low-density amorphous structure of InGaZnO₄ at 5.53 grams per cubic centimetre, O atom (bonded to 1 In, 1 Ga and 2 Zn; 3.86 Å from the defect) at interstitial H (charge -1; as a hydroxyl; nearest metals Zn at 2.4 Å, Zn at 2.5 Å, Zn at 2.6 Å, In at 3.3 Å and Ga at 3.4 Å) / r2SCAN meta-GGA (remark: not checked against measurements; a learned potential made the glass; it may ionize in a larger cell; metals trap two of the electrons, and in HSE06 such forms are almost never as stable as charge +1; includes a lasting rearrangement of the glass; without the cell's charged background, about 0.2 eV higher per unit of positive charge; with the core hole its sign may differ) / O 1s binding energy shift in the initial-state approximation, relative to the O mean in the pristine film: 0.26 eV / initial-state contribution to the O 1s binding energy shift, referenced to the same atom with no defect present: -0.01 eV
In-Ga-Zn oxide (amorphous, 5:1:3 metal atomic ratio), O atom (neighbours Zn at 2.08 Å (which has 4 O), In at 2.14 Å (5 O), In at 2.15 Å (5 O), In at 2.28 Å (6 O); 2.69 Å from the defect) at an O vacancy (charge 0; the missing O was bonded to 2 In and 2 Zn; nearest metals In at 1.4 Å, Zn at 1.8 Å, Zn at 2.6 Å, In at 2.6 Å and Zn at 3.1 Å) / r2SCAN meta-GGA (remark: not checked against measurements; a learned potential made the glass; with the core hole its sign may differ) / O 1s binding energy shift in the initial-state approximation, relative to the O mean in the pristine film: -0.12 eV / initial-state contribution to the O 1s binding energy shift, referenced to the same atom with no defect present: 0.25 eV
In-Ga-Zn oxide (amorphous, 4:2:3 metal atomic ratio), O atom (bonded to 2 In and 2 Zn; 3.74 Å from the defect) at an O vacancy holding two H (charge +2; as one H on metal and a hydroxyl; the missing O was bonded to 2 In and 2 Ga; nearest metals Ga at 1.8 Å, Ga at 2.2 Å, In at 2.4 Å, In at 2.5 Å and Zn at 3.5 Å) / r2SCAN meta-GGA (remark: not checked against measurements; a learned potential made the glass; without the cell's charged background, about 0.2 eV higher per unit of positive charge; with the core hole its sign may differ) / O 1s binding energy shift in the initial-state approximation, relative to the O mean in the pristine film: -0.12 eV / initial-state contribution to the O 1s binding energy shift, referenced to the same atom with no defect present: 0.24 eV
a-InGaO (In:Ga = 1:1), O atom (bonded to 2 In and 1 Ga; 2.56 Å from the defect) at an O vacancy (charge 0; the missing O was bonded to 1 In and 3 Ga; nearest metals In at 1.5 Å, Ga at 1.6 Å, Ga at 2.7 Å, Ga at 2.7 Å and Ga at 3.1 Å) / r2SCAN meta-GGA (remark: not checked against measurements; a learned potential made the glass; includes a lasting rearrangement of the glass; with the core hole its sign may differ) / O 1s binding energy shift in the initial-state approximation, relative to the O mean in the pristine film: -0.15 eV / initial-state contribution to the O 1s binding energy shift, referenced to the same atom with no defect present: 0.04 eV